orthorhombic MgHg4SeTe4(0 1 0) surface (Imm2) (9.1 Å film) was studied in LDA (remark: doubtful: the cells may differ in a second way, such as a distortion that only some of them made, so their differences needn't come from the stated change), where its E_vac − E_VBM equals 5.36 eV. rhombohedral GaAl4N2As3(11-20) surface (R3m) (5.5 Å film) was studied in GGA-PBEsol (remark: doubtful: the cells may differ in a second way, such as a distortion that only some of them made, so their differences needn't come from the stated change), where its E_vac − E_VBM equals 5.13 eV. monoclinic AgZnGaS3(0 1 0) surface (Cm) (3.8 Å film) was studied in HISS, where its E_vac − E_VBM equals 6.88 eV. The (100) surface of Si2CGe (Fmm2) (3.5 Å film) was studied in HSE06, where its E_vac − E_VBM equals 5.00 eV. orthorhombic Sr2CaP4(0 1 0) surface (Fdd2) (12.8 Å film) was studied in LDA, where its E_vac − E_VBM equals 3.51 eV. Within HSE06, monoclinic Cu2ZrSSeTe(0 0 1) surface (C2/m) (14.0 Å film) is found to have an E_vac − E_VBM of 4.62 eV. A sheet of ZrPt2S2Se4 (Cm) (4 layers) was studied in TASK (remark: doubtful), where its E_vac − E_VBM equals 5.91 eV. Within HSE03, R-Nb2O5(0 1 0) surface (C2/m) (7.6 Å film) is found to have an E_vac − E_VBM of 7.43 eV. In the lab, Nb2O5 (phase not stated) shows an ionisation energy of 7.79 eV. Within r²SCAN, rhombohedral MgPb3S2Se2(10-10) surface (R-3m) (5.9 Å film) is found to have an E_vac − E_VBM of 4.99 eV. Within BLYP, monoclinic Sr3V2O8(1 0 0) surface (C2) (13.1 Å film) is found to have an E_vac − E_VBM of 5.06 eV. Within GAM, a 2D form of monoclinic Hf2ZrSn2S10 (Cm) (2 layers) is found to have an E_vac − E_VBM of 6.66 eV. Within r²SCAN, a neutral selenium antisite on the sulfur site (Se_S) (site 2 of 2) in a sheet of Pt3TeS4Se (36-atom cell) (remark: doubtful) is found to have an E_vac − E_VBM of 5.62 eV. triclinic InGa3PSb3(0 1 0) surface (P1) (4.3 Å film) was studied in r²SCAN, where its E_vac − E_VBM equals 5.19 eV. Within HISS, the (11-20) surface of In4N3As (P3m1) (7.3 Å film) is found to have an E_vac − E_VBM of 5.30 eV. tetragonal YCuP(1 1 0) surface (I4_1md) (5.5 Å film) was studied in r²SCAN, where its E_vac − E_VBM equals 3.45 eV. tetragonal Ag4TeO5(0 0 1) surface (I4/m) (3.9 Å film) was studied in HISS (remark: doubtful: this k-mesh is coarse for a metal), where its E_vac − E_VBM equals 7.27 eV. A 2D form of Zr2TiPdTe8 was studied in HSEsol, where its E_vac − E_VBM equals 4.91 eV. monoclinic Ga2AlAs3(1 0 0) surface (C2) (12.0 Å film) was studied in LDA, where its E_vac − E_VBM equals 5.21 eV. Within MS0, an arsenic atom occupying a phosphorus lattice site (As_P) in a sheet of NaAlP2Se6 (12.5% As) is found to have an E_vac − E_VBM of 6.48 eV. A sheet of Mo2STe3 (Pmn21) (1 layer) was studied in mTASK (remark: doubtful), where its E_vac − E_VBM equals 4.54 eV. trigonal Ba2CdZnO2S2(11-20) surface (P3m1) (4.1 Å film) was studied in HISS, where its E_vac − E_VBM equals 5.43 eV. trigonal HgZn3STe3(11-20) surface (P3m1) (4.2 Å film) was studied in BEEF-vdW, where its E_vac − E_VBM equals 5.81 eV. Within MGGAC, tetragonal BeP2(0 0 1) surface (P4_12_12) (17.0 Å film) is found to have an E_vac − E_VBM of 5.90 eV. Within mBEEF, orthorhombic CrSbS3(0 0 1) surface (Pnma) (12.5 Å film) is found to have an E_vac − E_VBM of 5.67 eV. Within r²SCAN, tetragonal YAuO(1 0 0) surface (P4/nmm) (9.5 Å film) is found to have an E_vac − E_VBM of 3.84 eV. Within GGA-PBEsol, the (100) surface of BaMg2O3 (Immm) (7.1 Å film) is found to have an E_vac − E_VBM of 4.50 eV. tetragonal Cd2OSe(1 1 0) surface (I-42d) (7.9 Å film) was studied in GGA-PBEsol, where its E_vac − E_VBM equals 5.67 eV. Within r²SCAN, rhombohedral CaSnN2(11-20) surface (R-3m) (13.2 Å film) is found to have an E_vac − E_VBM of 3.93 eV. Within r²SCAN, the (100) surface of In5GaAs2Sb4 (C2) (20.1 Å film) is found to have an E_vac − E_VBM of 4.72 eV. Within mTASK, orthorhombic InAl4As3Sb2(0 1 0) surface (Imm2) (8.4 Å film) is found to have an E_vac − E_VBM of 5.15 eV. Within LDA, tetragonal AlB2N2P(1 0 0) surface (I-4m2) (5.9 Å film) (remark: doubtful: the cells may differ in a second way, such as a distortion that only some of them made, so their differences needn't come from the stated change) is found to have an E_vac − E_VBM of 5.05 eV. Within r²SCAN, a thin film exposing the (010) face of CaInBr3 (about 14 Å thick) is found to have an E_vac − E_VBM of 5.99 eV.